DFT results

formula	symmetry	system	functional	remark	result
B7P4AsSb2	Cm	neutral Sb vacancy (site 1 of 2), 28-atom cell	r²SCAN+D3(BJ)	-	total magnetization of the cell 1 μ_B; largest local magnetic moment (spin contribution) 0.147 μ_B
CoCrCu$_{2}$O$_{4}$	C2/m	vanadium on the chromium site, 1 out of 4	PBEsol	-	total magnetization of the cell 1 μ_B; largest local magnetic moment (spin contribution) 2.282 μ_B
magnesium hexafluorotitanate (MgTiF$_{6}$)	Fm-3m	In$_{Mg}$ defect, 1 out of 4	r²SCAN+D3(BJ)	-	total magnetization of the cell 1 μ_B; largest local magnetic moment (spin contribution) 0.264 μ_B
modified spinel magnesium orthosilicate	-	Ti$_{Mg}$ defect (site 1 of 3), 1 out of 8	PBEsol+SOC	-	total magnetization of the cell 2 μ_B; largest local magnetic moment (spin contribution) 1.516 μ_B; largest orbital moment magnitude on any atom 0.033 μ_B
nickel tantalate (NiTa$_{2}$O$_{6}$)	P4$_{2}$/mnm	Ag$_{Ni}$ defect, 1 out of 4	r2SCAN	doubtful: the moment doesn't fit the electron count, so bands are partly filled on this k-mesh	total magnetization of the cell 6.333 μ_B; largest local magnetic moment (spin contribution) 1.698 μ_B
F$_{3}$HLi$_{4}$	Pm-3m	V$_{H}^{0}$ defect, supercell of 32 atoms	PBEsol	-	total magnetization of the cell 0.999 μ_B; largest local magnetic moment (spin contribution) 0.017 μ_B
GeMgO$_{6}$Sc$_{2}$	R3	Zr$_{Sc}$ defect (site 1 of 2), 1 out of 14	r²SCAN+rVV10	-	total magnetization of the cell 0.987 μ_B; largest local magnetic moment (spin contribution) 0.290 μ_B
monoclinic indium vanadate	C2/m	Ir$_{V}$ defect (site 1 of 2), 1 out of 4	TASK	-	total magnetization of the cell 2 μ_B; largest local magnetic moment (spin contribution) 1.119 μ_B
Fe$_{2}$KLaO$_{6}$	P4/mmm	V$_{La}^{0}$ defect, supercell of 40 atoms	HSE06	doubtful	total magnetization of the cell 29.01 μ_B
CrRh$_{3}$	Pm-3m	As$_{Rh}$ defect, 1 out of 24	r2SCAN	doubtful: a reported test of magnetic order or of stability may not show what is said of it	total magnetization of the cell 13.73 μ_B
Lu$_{5}$Sn$_{3}$	P6$_{3}$/mcm	Ti$_{Lu}$ defect (8-fold site), 10% Ti substitution	HSE06	doubtful	total magnetization of the cell 2.802 μ_B; largest local magnetic moment (spin contribution) 1.725 μ_B
Mg$_{6}$O$_{8}$Sn	Fm-3m	Au$_{Mg}$ defect, 1 out of 24	r2SCAN	-	total magnetization of the cell 1 μ_B; largest local magnetic moment (spin contribution) 0.519 μ_B
ordered Ca$_{2}$NBr$_{0.5}$I$_{0.5}$	R-3m	O$_{Br}$ defect, 1 out of 4	r²SCAN+D3(BJ)-ATM	doubtful: the moment doesn't fit the electron count, so bands are partly filled on this k-mesh	total magnetization of the cell 0.778 μ_B; largest local magnetic moment (spin contribution) 0.515 μ_B
ilmenite-type magnesium titanate	-	Co$_{Ti}$ defect, 1 out of 8	r2SCAN	-	total magnetization of the cell 5 μ_B; largest local magnetic moment (spin contribution) 3.184 μ_B
Cu$_{2}$I$_{4}$Zn	P-42m	Cu$_{i}^{0}$ defect, supercell of 28 atoms	r2SCAN	-	total magnetization of the cell 1 μ_B; largest local magnetic moment (spin contribution) 0.150 μ_B
MnSnSr	P4/nmm	V$_{Sr}^{0}$ defect, supercell of 24 atoms	r²SCAN+rVV10	doubtful	total magnetization of the cell 0.117 μ_B; largest local magnetic moment (spin contribution) 4.341 μ_B
Fe$_{2}$HfO$_{6}$Pb	Amm2	V$_{O}^{0}$ defect (next to 2 Fe and 1 Hf), supercell of 30 atoms	PBEsol	not the ground state	total magnetization of the cell 28 μ_B; largest local magnetic moment (spin contribution) 3.650 μ_B
ZrGa2-type Al$_{2}$Ti	-	Mn$_{Al}$ defect (site 1 of 3), 1 out of 24	HSE03	doubtful	total magnetization of the cell 3.321 μ_B
2H-barium nickelate	P6$_{3}$/mmc	Ta$_{Ni}$ defect, 1 out of 6	PBEsol+U	-	total magnetization of the cell 1 μ_B; largest local magnetic moment (spin contribution) 0.908 μ_B
Sc3Zn2In	P4/mmm	Ti substituting for Sc (8-fold site), 1 in 12	PBEsol	doubtful	total magnetization of the cell 0.076 μ_B
CdMg$_{4}$S$_{6}$Zn	P2/m	Ag$_{Cd}$ defect, 1 out of 4	r2SCAN	-	total magnetization of the cell 1 μ_B; largest local magnetic moment (spin contribution) 0.244 μ_B
CdNa$_{2}$O$_{4}$Pb	P2/m	Bi$_{Pb}$ defect, 1 out of 4	r²SCAN+rVV10	-	total magnetization of the cell 0.944 μ_B; largest local magnetic moment (spin contribution) 0.182 μ_B
CdCl$_{4}$CuH$_{8}$O$_{4}$	P-1	V$_{O}^{0}$ defect (3-fold site), supercell of 36 atoms	r2SCAN	-	total magnetization of the cell 2 μ_B; largest local magnetic moment (spin contribution) 0.637 μ_B
ordered In$_{1.5}$Al$_{1.5}$N$_{2}$P	P1	Ge$_{P}$ defect (next to 4 Al), 1 out of 4	HISS	doubtful	total magnetization of the cell 0.333 μ_B; largest local magnetic moment (spin contribution) 0.124 μ_B